| formula | space group | method | result |
|---|---|---|---|
| Ga3Na3O12Te2 | Ia-3d, cubic | DFT (r2SCAN) | G 64 GPa; E 161 GPa |
| CdIn3AsTe4 | P1 | r2SCAN+rVV10 | enthalpy of formation -0.4 eV atom⁻¹ |
| CrCuF6 | R-3, rhombohedral | r2SCAN+U | calculated E_gap 0.6 eV |
| HfS4Sc2 | C2/m, monoclinic | r2SCAN+rVV10 | enthalpy of formation -2.1 eV atom⁻¹ |
| Be2CdTe3 | Cc, monoclinic | r2SCAN+rVV10 | G 29 GPa; E 73 GPa |
| Ag3CsO32Ta12 | P222, orthorhombic | hybrid DFT (HSE06) | V/N 11 A^3/atom |
| Be7Cd24Se32Sn | P-43m, cubic | r2SCAN+rVV10 | V/N 26 A^3/atom |
| Ag4Mg3Sn | P4/mmm, tetragonal | DFT (r2SCAN) | mass density 6.96 g/cm³; ΔE vs. competing phases 25 meV/atom; atomisation energy per atom 2.63 eV atom⁻¹; D(EF) 0.20 per eV per atom |
| BFe2Si2Y2 | C2/m, monoclinic | DFT (r2SCAN) | V/N 16 A^3/atom |
| AcSb | Fm-3m, cubic | hybrid DFT (HSE06) | calculated direct gap Eg^dir 0.64 eV; calculated E_gap with SO coupling 0.00 eV; mass density 7.42 g/cm³; ΔE vs. competing phases -331 meV/atom |
| LaO4Sc2 | Cmcm, orthorhombic | DFT (r2SCAN) | G 88 GPa; E 225 GPa |
| Co4Mn3Si | I4/mmm, tetragonal | DFT (r2SCAN) | signed spin polarisation of the current (majority +, minority −) 100 %; smallest unscreened plasma frequency for any polarisation direction 2.77 eV; ħω_p (largest principal component) 2.94 eV; electron mean free path–resistivity product λρ_0 17.9 10⁻¹⁶ Ω m²; (ρλ)_min (best transport axis) 16.8 10⁻¹⁶ Ω m²; highest ρλ among the transport axes 20.5 10⁻¹⁶ Ω m² |